{"formula": "Mg3Nb6O11", "sg": "#164", "case": "substitutional Ca on the Mg site (Ca_Mg) (4-fold site), 1 in 6", "xc": "DFT-r2SCAN", "lattice constant a [Å]": 6.087, "lattice constant c [Å]": 7.520, "mean distance from the doped site to its 4 nearest neighbours [Å]": 2.156, "change in volume per atom [%]": 2.006}